DFT results

[r²SCAN+rVV10] bare Mo(110) slab, reaction [C8H18O3P]* + Mo(CO)6 → [C8H18O3P]Mo(CO)5* + CO at a full inhibitor layer of octylphosphonic acid (bound by OctPO3H2 → PC8H18O3* + ½ H2; 5.9 per nm²), 1.54 nm² cell (remark: not checked against measurements; from a constrained structure, not a true saddle): saddle-point energy relative to the isolated reactants = 11.48 eV, surface reaction barrier starting from the adsorbed state = 11.86 eV
[transition-state theory on rev-vdW-DF2//r²SCAN+rVV10] amorphous HfO2 with 6.7 OH per nm², reaction O-[C6H12BO2]* + HfCl4 → O-HfCl3* + [C6H12BO2]Cl at a full inhibitor layer of pinacolborane (bound by HBpin + H* → BC6H12O2* + H2; 3.3 per nm²), less one molecule per cell,, 1.19 nm² cell, gas at 10 Pa (remark: not checked against measurements; one patch of a glass that a learned potential made; with estimated vibrations): log10 of the net turnover frequency in s⁻¹ at 150 °C, neglecting competing reactions = -9.9, log10 of the net turnover frequency in s⁻¹ at 250 °C, neglecting competing reactions = -8.2, log10 of the net turnover frequency in s⁻¹ at 350 °C, neglecting competing reactions = -6.9
[transition-state theory on rev-vdW-DF2//r²SCAN+rVV10] bare W(110) slab, reaction C2H5S* + H2O → EtSH + OH* at a full inhibitor layer of ethanethiol (bound by EtSH → C2H5S* + ½ H2; 6.1 per nm²), 1.48 nm² cell, gas at 10 Pa (remark: r2SCAN+rVV10 missed its lab check on layers' densities and losses; the loss may only thin the layer): log10 of the net turnover frequency in s⁻¹ at 150 °C, neglecting competing reactions = -11.0, log10 of the net turnover frequency in s⁻¹ at 250 °C, neglecting competing reactions = -7.9, log10 of the net turnover frequency in s⁻¹ at 350 °C, neglecting competing reactions = -5.8, log10 of the net turnover frequency in s⁻¹ at 450 °C, neglecting competing reactions = -4.3
[transition-state theory on HSE06-D3(BJ)//r²SCAN+rVV10] a-SiO2 with an OH site density of 4.1 sites/nm², reaction O-H* + HfCp(NMe2)3 → O-Hf(C5H5)(NMe2)2* + HNMe2 (HfCp(NMe2)3 = (cyclopentadienyl)tris(dimethylamido)hafnium) at a full inhibitor layer of CF3COOH (bound by CF3COOH + OH* → C2O2F3* + H2O; 3.4 per nm²), less one molecule per cell,, 1.45 nm² cell, gas at 10 Pa (remark: not checked against measurements; one patch of a glass that a learned potential made; the slab has a lower form; with estimated vibrations): log10 of the net turnover frequency in s⁻¹ at 150 °C, neglecting competing reactions = 3.5, log10 of the net turnover frequency in s⁻¹ at 250 °C, neglecting competing reactions = 2.2, log10 of the net turnover frequency in s⁻¹ at 350 °C, neglecting competing reactions = 1.3
[transition-state theory on r²SCAN+rVV10] bare β-Mo2N(001), reaction MoCl5 → MoCl4* + Cl*, 1.44 nm² cell, gas at 10 Pa (remark: this method missed its lab check on sticking probabilities; r2SCAN+rVV10's magnetism here may be an artefact; the slab has a lower form): Arrhenius activation energy at 250 °C, relative to the adsorbed state = 0.30 eV, log10 of the first-order pre-exponential factor for reaction of the adsorbed species in s⁻¹ at 250 °C = 12.9, base-10 logarithm of the unimolecular rate constant from the adsorbed state in s⁻¹ at 250 °C = 10.0, log10 of the reactive sticking coefficient at 250 °C = 0.0
[transition-state theory on optB88-vdW//r²SCAN+rVV10] amorphous Al2O3 with 7.2 OH per nm², reaction O-H* + AlMe2(OiPr) → O-AlMe2* + iPrOH (AlMe2(OiPr) = isopropoxodimethylaluminium) at a full inhibitor layer of (dimethylamino)trimethylsilane (bound by SiMe3(NMe2) + H* → SiC3H9* + C2H7N; 2.7 per nm²), 1.11 nm² cell, gas at 10 Pa (remark: not checked against measurements; one patch of a glass that a learned potential made; the slab has a lower form; the top may be a constrained point on the way into the layer; with estimated vibrations): base-10 logarithm of the unimolecular rate constant from the adsorbed state in s⁻¹ at 250 °C = 3.2, log10 of the reverse rate constant in s⁻¹ at 250 °C = 3.2, log10 of the reactive sticking coefficient at 250 °C = -5.7
[transition-state theory on optB88-vdW//r²SCAN+rVV10] bare (100) face of TiN, reaction RuO4 → RuO3* + O* at a full inhibitor layer of 2,2,6,6-tetramethyl-3,5-heptanedione (enol) (bound by Hthd → C11H19O2* + ½ H2; 1.7 per nm²), less one molecule per cell,, 1.78 nm² cell, gas at 10 Pa (remark: not checked against measurements; from a constrained structure, not a true saddle; its electronic state is in doubt; other bonds change too; with estimated vibrations): log10 of the net turnover frequency in s⁻¹ at 150 °C, neglecting competing reactions = 4.3, log10 of the net turnover frequency in s⁻¹ at 250 °C, neglecting competing reactions = 4.3, log10 of the net turnover frequency in s⁻¹ at 350 °C, neglecting competing reactions = 4.2
[transition-state theory on rev-vdW-DF2//r²SCAN+rVV10] bare Cu(111) slab, tris(dimethylamino)silane adsorbed on a full inhibitor layer of butanethiol (bound by BuSH → C4H9S* + ½ H2; 6.1 per nm²), less one molecule per cell,, 1.48 nm² cell, gas at 10 Pa (remark: not checked against measurements; with estimated vibrations): log10 of the fractional coverage of physisorbed or chemisorbed intact molecules in equilibrium with the gas at 250 °C, not counting reactions = -11.0